Simulation summary

| formula | space group | case | method | ¹³C Fermi contact term a [MHz] | dipolar part of the ¹³C hyperfine interaction, (A∥ − A_iso)/2 [MHz] | net unpaired spin inside the atomic Voronoi polyhedron [electrons] |
|---|---|---|---|---|---|---|
| cubic C | Fd-3m, No. 227 | Hg_C center, charge -1, spin 1/2, about C3v symmetry, nucleus: C with 4 C at 1.52 to 1.54 Å, 3.67 Å from the atom with the most spin, mean of 3 alike | DD-PBE0 on HSE06 geometries | 6.38 | 1.18 | 0.007 |
| 4H-SiC | - | B_C-Be_Si, 4H polytype, charge -2, spin 1/2, on the hexagonal site of Si and the quasi-cubic site of C, about Cs symmetry, nucleus: C with 4 Si at 1.87 to 1.91 Å, 3.07 Å from the atom with the most spin, mean of 2 alike | PBEsol on HSE06 geometries | 13.4 | 4.22 | 0.040 |